First-principles data

zinc-blende AlP, P = 6 GPa by PBEsol → lattice thermal conductivity at 300 K, averaged over x, y and z 88.69 W/(m·K), average lattice thermal conductivity of the isotopically pure crystal at 300 K 88.69 W/(m·K) [experiment: AlP (zincblende, F-43m) at ambient pressure: thermal conductivity 90 W/(m K) (298 K)]
rock-salt PbTe (No. 225) by PBEsol → lattice thermal conductivity at 300 K, averaged over x, y and z 2.635 W/(m·K), average lattice thermal conductivity of the isotopically pure crystal at 300 K 2.648 W/(m·K) [experiment: thermal conductivity 2.3 W/(m K) (300 K, lattice part)]